Simulation summary

In experiments on unstrained CaSe (NaCl type, Fm-3m), the smallest direct gap is 4.9 eV (single crystal, 2 K, direct gap at X point).
Task: estimate the DFT (LDA) result for rock-salt CaSe (Fm-3m) (-1.2% uniaxial strain along [111]).
Answer: calculated lowest direct bandgap 2.742 eV